Computed values

compound & symmetry & system & method & unit-cell parameter a [Å] & b [Å] & c-axis lattice parameter [Å] & ρ_calc [g cm⁻³] & mean distance to the closest neighbouring atom [Å] & smallest first-neighbour distance of vanadium [Å] \\
\hline
Ti2NbVO8 & C2/m & at 3 GPa & DFT-PBE & 9.325 & 5.941 & 4.665 & 4.723 & 1.973 & 1.983 \\